Computed values

CuGa2AsSe2 in I-4m2, holes by HSE06 + spin-orbit coupling => maximum PF/τ at 600 K with a Seebeck coefficient of at least 100 μV/K in magnitude 30 ×10¹⁰ W/(m K² s)
Ba5Bi2OTe in P4/mmm, electron carriers by HSE06 + spin-orbit coupling => maximum PF/τ at room temperature with a Seebeck coefficient of at least 100 μV/K in magnitude 2.4 ×10¹⁰ W/(m K² s), maximum PF/τ at 600 K with a Seebeck coefficient of at least 100 μV/K in magnitude 8.5 ×10¹⁰ W/(m K² s)